First-principles data

formula	space group	case	method	remark	result
ThRhSb	F-43m	(110) face, 7.0 Å film	HSE06 hybrid DFT	-	electron affinity 3.23 eV
WC-type niobium mononitride	P-6m2	Mo_Nb center, 1 in 18	DFT (PBEsol)	-	substitution energy 1.28 eV
FeAg2ZnO4	P2/m	neutral Fe-on-Ag antisite (site 2 of 2), 32-atom cell	DFT (PBEsol)	-	density of states N(E) averaged over approximately EF ± 0.4 eV 0.437 states/eV per atom; spin polarisation near the Fermi level -84.24 %; net spin magnetisation per cell 10.99 μ_B; maximum atom-resolved spin moment 2.805 μ_B
NbS2Br2	-	Te_Br center in a sheet, 1 in 12	r2SCAN meta-GGA	-	net spin magnetisation per cell 1 μ_B; maximum atom-resolved spin moment 0.508 μ_B
HfZrSSe3	P-3m1	Sc_Hf center, 1 in 8	PET-OMat-S+D3(BJ) (machine-learned potential)	-	substitution energy 0.07 eV
In5Bi	R32	neutral In_Bi center, 24-atom cell, In-rich	DFT-LDA	doubtful: it includes the strain energy of another functional's geometry	E_f 0.24 eV
InGa4NAs4	Cm	(010) surface, 3.9 Å film	HISS+SOC	-	ionisation energy 6.04 eV
D019 Ti3Sn	-	(10-10) face, 10.1 Å film	r2SCAN meta-GGA	-	work function 4.34 eV
PtGeTe	Pca2_1	neutral Pt_Ge center, 24-atom cell, from the pure elements	r2SCAN+SOC	doubtful: it includes the strain energy of another functional's geometry	E_f 2.22 eV
CsTiO6I	P312	(11-20) face, 10.4 Å film	HSE06 hybrid DFT	-	computed lowest direct band-gap energy E_dir 3.953 eV
scheelite-type scandium vanadate	-	(001) face, 13.2 Å film	r2SCAN meta-GGA	-	surface formation energy 0.70 J/m²
HfZrBiSb	-	(11-20)-cut slab, about 10 Å thick, with Pb for the outermost Bi	DFT (PBEsol)	-	mean NN distance 2.822 Å; out-of-plane distance between the outermost atoms 8.822 Å; nearest-neighbour separation between a substitutional atom and the host film 2.920 Å
V2MnBr6	C2/m	2D slab, 2 layers	rVV10	not the ground state	net spin moment 1.22 Bohr magnetons per atom
AuBe5-type UPt5	-	Au_Pt center (6-fold site), 20% Au	DFT (PBEsol)	-	density of states N(E) averaged over approximately EF ± 0.4 eV 1.533 states/eV per atom; spin polarisation near the Fermi level 66.78 %; net spin magnetisation per cell 1.186 μ_B; maximum atom-resolved spin moment 1.306 μ_B
Ta3NbV	C2/m	(100) face, 13.2 Å film	r2SCAN meta-GGA	-	work function 3.65 eV
calcium hydride fluoride	F-43m	-	DFT-LDA	-	computed band gap 4.40 eV
PbSbO2I	Cmcm	-	BEEF-vdW	doubtful: it includes the strain energy of another functional's geometry	E_form -1.24 eV atom⁻¹
Sc5MnCu4	P4/mmm	(110) surface, 9.0 Å film	HISS	-	work function 3.52 eV
Ba2CuZnO4	P4/mmm	neutral V_O center (5-fold site), 32-atom cell	r2SCAN meta-GGA	-	density of states N(E) averaged over approximately EF ± 0.4 eV 0.102 states/eV per atom
GeSbTe3	Cm	-	rev-vdW-DF2	-	lattice constant a 7.160 Å; lattice parameter b 4.138 Å; unit-cell parameter c 10.42 Å; crystal density 6.382 g/cm3; mean NN distance 2.962 Å; mean Ge–neighbor distance (6 nearest neighbors) 2.982 Å
boron monoselenide	R3m	-	TASK	-	me* 0.38 m_e
hexagonal tungsten disilicide	P6_222	Rh_W center, 1 in 9	MS-B86bl	doubtful: it includes the strain energy of another functional's geometry	substitution energy 0.83 eV
palmierite-type Ba3P2O8	-	Sc_Ba center (6-fold site), 8.33% Sc	r2SCAN+D3(BJ)-ATM	doubtful: the cells may differ in a second way, such as a distortion that only some of them made, so their differences needn't come from the stated change	maximum atom-resolved spin moment 0.738 μ_B
Sc4GeO8	C2/m	-	r2SCAN meta-GGA	-	computed band gap 4.00 eV
Pb3SnSe4	I4/mmm	neutral H_i center, 32-atom cell, from the pure elements	HSE06 hybrid DFT	doubtful	E_f 1.33 eV
Ba2WInO6	Fm-3m	-	r2SCAN meta-GGA	-	density of states N(E) averaged over approximately EF ± 0.4 eV 0.588 states/eV per atom
V3Cr4	R3m	Ta_V center (site 1 of 3), 1 in 12	r2SCAN+rVV10	-	density of states N(E) averaged over approximately EF ± 0.4 eV 0.807 states/eV per atom
SnSb2Te4	R-3m	Ti substituting for Sb, 1 in 8	r2SCANh	-	computed maximum bandgap in the neighbourhood of the Fermi energy 0.578 eV; computed E_LUMO − E_HOMO 0.578 eV; net spin magnetisation per cell 1 μ_B; maximum atom-resolved spin moment 0.948 μ_B
ZrNbSb	Pnma	-	MACE-MPA-0 (machine-learned potential)	-	bulk modulus B 155 GPa
CsLiCd3O4	Cm	(010) surface, 7.5 Å film	DFT-LDA	-	surface formation energy 0.99 J/m²
HfTiZnGa	I-4m2	neutral V_Hf center, 32-atom cell	r2SCAN+D3(BJ)+SOC	-	density of states N(E) averaged over approximately EF ± 0.4 eV 0.709 states/eV per atom
KPO2H2	C2/c	As_P center, 1 in 4	LMBJ	-	computed maximum bandgap in the neighbourhood of the Fermi energy 8.141 eV; computed E_LUMO − E_HOMO 8.141 eV